First-principles data

When CdMgCa2S4 (R-3m, No. 166) is calculated with r²SCAN+rVV10, the mass per unit volume is 3.45 g cm⁻³, the decomposition energy ΔEd (compound minus competing phases) is 37 meV per atom and the cohesive energy Ec is 4.31 eV/atom.
When Ru2SnSe2Cl4 (C2/m, No. 12) is calculated with r2SCAN, the mass per unit volume is 5.01 g cm⁻³, the cohesive energy Ec is 3.48 eV/atom and the total DOS at the Fermi energy is 0.229 per eV per atom.
We ran r²SCAN+rVV10 on Li3Mn2BeP3 (Cm) and found that its mass per unit volume is 2.74 g cm⁻³, its decomposition energy ΔEd (compound minus competing phases) is 54 meV per atom and its cohesive energy Ec is 3.60 eV/atom.
When RbTaN2 (R-3m) is calculated with PBE, the bulk modulus K is 126 GPa.